DFT results

TlGaTe2 (space group R-3m) by PET-OMAD-S (machine-learned potential) (remark: without LO-TO splitting) => highest Γ-point phonon frequency 150 cm⁻¹
SiGe3 (space group P-6m2), +2% uniaxial strain along [1-100], other dimensions held by DFT (PBEsol) (remark: without LO-TO splitting) => highest Γ-point phonon frequency 444 cm⁻¹
LuTaO4 (space group P-4m2, no. 115) by MACE-MPA-0 (machine-learned potential) (remark: without LO-TO splitting) => highest Γ-point phonon frequency 657 cm⁻¹
YNi2P2 (space group I4/mmm) by r2SCAN meta-GGA (remark: without LO-TO splitting) => highest Γ-point phonon frequency 382 cm⁻¹
Cd2SeTe (space group P-4m2) by WC (remark: without LO-TO splitting) => highest Γ-point phonon frequency 170 cm⁻¹
TaGeC2 (space group P3m1, no. 156) by PET-OMat-S (machine-learned potential) (remark: without LO-TO splitting) => highest Γ-point phonon frequency 704 cm⁻¹
Sn2PbSi (space group P3m1, no. 156) by DFT (PBE) (remark: without LO-TO splitting) => highest Γ-point phonon frequency 397 cm⁻¹
Pd3PtGe2Sn2 (space group Pm, no. 6) by SevenNet-l3i5 (machine-learned potential) (remark: without LO-TO splitting) => highest Γ-point phonon frequency 186 cm⁻¹
InGaSc2N4 (space group P-42m, no. 111), on the lattice of InGaAl2N4 by PET-OMAD-S+D3(BJ) (machine-learned potential) (remark: without LO-TO splitting) => highest Γ-point phonon frequency 766 cm⁻¹
Pb2ZrTiO6 (space group P4/mmm), on the lattice of Ba2ZrTiO6 by DFT (PBEsol) (remark: without LO-TO splitting) => highest Γ-point phonon frequency 696 cm⁻¹
La4Se3 (space group R-3m, no. 166) by PET-OMat-S (machine-learned potential) (remark: without LO-TO splitting) => highest Γ-point phonon frequency 177 cm⁻¹
ZrVN2 (space group P-3m1, no. 164) by DFT (PBEsol) (remark: without LO-TO splitting) => highest Γ-point phonon frequency 575 cm⁻¹